Computed values

## PdV (Pmma), +1.5% uniaxial strain along [100], other dimensions held
MACE-MPA-0 (machine-learned potential) results
softest optical mode frequency at q = 0 (negative if unstable): 64.47 1/cm

## Ca3CdO4 (Pmmm)
DFT-PBEsol results
softest optical mode frequency at q = 0 (negative if unstable): 106.0 1/cm

## ordered ZnS0.5Se0.5 (I-42d), +1% biaxial strain in the (110) plane, other dimensions held
hybrid DFT (HSE06) results
softest optical mode frequency at q = 0 (negative if unstable): 81.36 1/cm

## BSF (P21/m)
vdW-DF3-opt1 results
softest optical mode frequency at q = 0 (negative if unstable): 85.61 1/cm